PaPtGe (Cm), no spin; r2SCAN; theoretical direct band gap: 0.20 eV
KNaO (No. 70); HSE06; theoretical direct band gap: 3.14 eV; density: 2.40 g cm⁻³; ΔE vs. competing phases: 55 meV per atom
SrAgAs (P-6m2); r2SCAN; density: 5.91 g cm⁻³; ΔE vs. competing phases: 52 meV per atom; atomization energy per atom: 3.38 eV/atom; electronic density of states at the Fermi level N(E_F): 0.09 per eV per atom
RbBaCuC4 (No. 107); r2SCAN; mean atomic volume: 24 A^3/atom
CdMoTeO6 (No. 113); r2SCAN; density: 5.63 g cm⁻³; ΔE vs. competing phases: -1 meV per atom; atomization energy per atom: 4.52 eV/atom [observed: density = 5.59 g/cm³ (tetragonal, directly measured density)]
Sc3Cu3Sb4 (No. 220); r²SCAN+rVV10; density: 6.84 g cm⁻³; ΔE vs. competing phases: 42 meV per atom; atomization energy per atom: 4.26 eV/atom
CsU2Te6 (No. 71); PBE; density: 6.84 g cm⁻³; ΔE vs. competing phases: -53 meV per atom; atomization energy per atom: 3.80 eV/atom; electronic density of states at the Fermi level N(E_F): 1.31 per eV per atom
LiNb(BO3)2 (R-3); HSE06; formation energy: -2.5 eV/atom
NaAsTeO6 (No. 149); r²SCAN+rVV10; elastic shear modulus: 45.5 GPa; Young's modulus: 115 GPa
Be6O3N2 (No. 160); PBE; elastic shear modulus: 160 GPa; Young's modulus: 381 GPa
BaSr2F6 (No. 164); r2SCAN; formation energy: -4.2 eV/atom
Li2Mn(OH)6 (No. 159); r²SCAN+rVV10; density: 2.73 g cm⁻³; ΔE vs. competing phases: 48 meV per atom; atomization energy per atom: 4.03 eV/atom